First-principles data

Calculations on a Si dangling bond (backed by three Si, a model of the Pb1 centre) with added H near the interface of interface between SiO2 and Si(001) in model 2 (at a depth of 1.1 Å in the Si from interface 2) with r2SCAN meta-GGA (remark: one site in one model; a lower structure may be missing; the same calculation in HSE06 missed its lab check) yield an energy gained on binding H from an interstitial site 7.0 Å deep in the Si (positive if bound), with EF at the Si valence-band maximum of 2.02 eV, a binding energy relative to interstitial H at a depth of 7.0 Å in the Si (positive if bound) with the Fermi level at Si midgap of 2.40 eV and a hydrogen binding energy relative to its interstitial position 7.0 Å into the silicon (Fermi energy at the conduction-band minimum of Si, positive if favourable) of 2.35 eV. With HSE06 on r2SCAN geometries, we obtain for an O atom (bonded to 3 In; 3.52 Å from the defect) at interstitial H (charge -1; as a hydroxyl; nearest metals Ga at 2.5 Å, In at 2.6 Å, Ga at 2.8 Å, In at 2.9 Å and Ga at 2.9 Å) in amorphous indium gallium oxide with an atomic In:Ga ratio of 1:2 (remark: such values missed their lab check; a learned potential made the glass; metals trap two of the electrons, and in HSE06 such forms are almost never as stable as charge +1; includes a lasting rearrangement of the glass; the sign means little, as η is near 1) an oxygen-17 quadrupolar coupling C_Q of 5.04 MHz. With r2SCAN-D4//ωB97X-D3(BJ), we obtain for the gas-phase dissociative electron attachment e⁻ + Ta(CH2SiMe3)Cl4 → Ta(CH2SiMe3)Cl3 + Cl⁻ (remark: not checked against measurements) a reaction threshold energy from thermochemistry at 0 K of 0.47 eV. With r2SCAN meta-GGA, we obtain for a substitutional Si impurity at the Hf site neighboring a substitutional W impurity at the Hf site (Si_Hf–W_Hf) in monoclinic hafnia (P21/c) (μ_tot(q = 0) = 2 μB, μ_tot(q = -1) = 1 μB, q = -1 in a metastable atomic configuration) (remark: such energies were too low in their lab check) a Franck-Condon photoionization energy for electron release from charge -1 of 1.37 eV. Calculations on heavily doped CdTe (F-43m) with 1.56% substitution of Cd by In ([In] = 2.3×10²⁰ cm⁻³) (ordered doping with neutral centers, lattice parameters constrained to undoped r2SCAN+rVV10 values, excluding spin-orbit coupling) with LAK on r2SCAN geometries (remark: not checked against measurements; its carriers are neither clearly free nor bound) yield a dopant-induced energy shift of the lowest level arising from conduction-band-edge splitting in the majority-spin channel of -0.098 eV, a fraction of the majority-spin conduction-band-edge spectral weight in the lowest of its split levels of 87 %, a doping-induced shift of the second-lowest sublevel of the split conduction band edge (majority spin) of 0.409 eV and a spectral weight of the second-lowest level into which the conduction band edge splits, majority spin of 12 %. Calculations on AlAs (F-43m) with Ge on 6.25% of the As sites (1.4×10²¹ cm⁻³) (periodic array of neutral dopants, at the undoped r2SCAN lattice, no spin-orbit coupling) with LAK on r2SCAN geometries (remark: not checked against measurements) yield a rigid-band Fermi energy measured downward from the valence band edge of the dopant-free host at matched hole density of 0.231 eV and a DOS at the Fermi level in the rigid-band approximation (undoped host, same hole density) of 8.9e+21 per eV per cm³. With RPBE//r2SCAN+rVV10, we obtain for the reaction Ta-O-H* + GaMe3 → Ta-O-GaMe2* + CH4 (next cycle's ligand exchange; following O-H* + TaCl5 → O-TaCl4* + HCl and then O-TaCl4* + H2O → O-TaCl3(OH)* + HCl and then O-TaCl3(OH)* + H2O → O-TaCl2(OH)2* + HCl and then O-TaCl2(OH)2* + H2O → O-TaCl(OH)3* + HCl and then O-TaCl(OH)3* + H2O → O-Ta(OH)4* + HCl; the grafted Ta is bonded to one O and one OH of the surface) on hydroxylated α-cristobalite SiO2(101) (single silanols, 4.9 OH/nm²) (simulation box cross-sectional area: 1.63 nm2) (remark: not checked against measurements) an adsorption energy E_ads of the reactant (negative = exothermic) of -0.01 eV and a ΔE_rxn (separated reactants → separated products, best site found) of -1.29 eV. Calculations on wz-AlN:Zn,Hf with 8.33% Zn and 8.33% Hf as percentages of all cation sites (biaxially strained (+3%) (0001) film, single Al40Zn4Hf4N48 SQS, coherent polarization reversal through the layered hexagonal phase) with r2SCAN meta-GGA (remark: the same calculation in r2SCAN+rVV10 missed its lab check; real films switch at far lower fields) yield a forward-switching intrinsic Ec, from the steepest gradient of the energy–polarization path of 19.2 MV/cm and an ideal coercive field from the steepest point of the switching energy profile, backward of 19.5 MV/cm.